Simulation summary

We ran r²SCAN on HSE06 geometries on C incorporated on the N sublattice adjacent to C incorporated on the N sublattice in wurtzite AlN (charge +1, spin 1/2, about Cs symmetry, nucleus: N with 4 Al at 1.86 to 1.90 Å, 3.16 Å from the atom with the most spin, mean of 2 alike) (remark: this charge is never the stable one; in a test radical the isotropic part was over 25% off the all-electron value) and found that its ¹⁴N isotropic hyperfine coupling constant is 5.29 MHz and its dipolar hyperfine coupling T of ¹⁴N (A∥ = A_iso + 2T) is 1.44 MHz.